Within r2SCAN+rVV10, a free-standing (100) film of 7 cation layers cut from polar orthorhombic (Pmn21) HfO2 (indexed on a 3.4 × 5.1 × 3.8 Å cell, bare) (remark: not checked against measurements; it may have no barrier to the lower form; only metastable; the k-mesh can miss a band edge) is found to have an ionisation energy (mean of both faces) of 5.59 eV, an electron affinity (mean of both faces) of 1.99 eV and a computed band gap (counting any surface states) of 3.60 eV.
Within r2SCAN+rVV10, a slab model of the tetragonal HfO2 (101) surface (P42/nmc, free-standing, 6 cation layers) (indexed on a 3.6 × 3.6 × 5.2 Å cell, bare, doped with 1 Y for Hf and 1 interstitial H per 45 Å² cell, dopants in the second cation layer) (remark: not checked against measurements; the doped film is only metastable; the k-mesh can miss a band edge) is found to have an ionisation energy (face near the dopants) of 6.99 eV, an ionisation energy (far face) of 6.46 eV, an electron affinity (face near the dopants) of 2.91 eV, an electron affinity (far face) of 2.38 eV and a computed band gap (counting any surface states) of 4.08 eV.
Within HSE06 on r2SCAN+rVV10 geometries, a slab model of the monoclinic ZrO2 (010) surface (P21/c, free-standing, 6 cation layers) (2-by-1 cell, both faces clean) (remark: this method missed its lab check; the k-mesh can miss a band edge) is found to have an ionisation energy (from the bulk band edge, mean of both faces) of 8.82 eV.
a freestanding Hf0.5Zr0.5O2 membrane with (001) faces and 6 cation layers, derived from the centrosymmetric Pbcn polymorph (hkl relative to a 5.0 Å × 5.7 Å × 5.2 Å cell, alternating Hf and Zr cation planes, each surface covered with 2 H2O per 28 Å² cell) was studied in one-shot HSE06 on r2SCAN+rVV10 orbitals and geometries (remark: not checked against measurements; sensitive to the arrangement of H; the k-mesh can miss a band edge), where its ionisation energy (mean of both faces) equals 7.75 eV, its electron affinity (mean of both faces) equals 1.54 eV and its computed band gap (counting any surface states) equals 6.21 eV.
Within r2SCAN+rVV10, a free-standing (100) film of 6 cation layers cut from polar orthorhombic (Pca21) Hf0.5Zr0.5O2 (polar axis c, Hf and Zr in alternate planes, 1×2 cell, bare, doped with 1 Sr for Hf and 1 O vacancy per 51 Å² cell, dopants in the outermost cation layer at the face with the lower vacuum level before doping) (remark: not checked against measurements; the k-mesh can miss a band edge) is found to have an ionisation energy (face with the higher vacuum level before doping) of 7.59 eV, an ionisation energy (face with the lower vacuum level before doping) of 6.21 eV, an electron affinity (face with the higher vacuum level before doping) of 3.64 eV, an electron affinity (face with the lower vacuum level before doping) of 2.27 eV and a computed band gap (counting any surface states) of 3.95 eV.
a (110)-cut slab of B1-MgO (Fm-3m) with 5 cationic layers and vacuum on both sides (no adsorbates) was studied in one-shot HSE06 on r2SCAN+rVV10 orbitals and geometries (remark: this method missed its lab check; the k-mesh can miss a band edge), where its ionisation energy (from the bulk band edge, mean of both faces) equals 6.92 eV.
a (001)-cut slab of θ-Al2O3 (C2/m) with 7 cationic layers and vacuum on both sides (Miller indices referred to a 11.8 × 2.9 × 5.6 Å cell, clean surface) was studied in r2SCAN+rVV10 (remark: the same calculation in HSE06 missed its lab check; the k-mesh can miss a band edge), where its ionisation energy (from the bulk band edge, face with the higher vacuum level) equals 10.19 eV and its ionisation energy (from the bulk band edge, face with the lower vacuum level) equals 8.42 eV.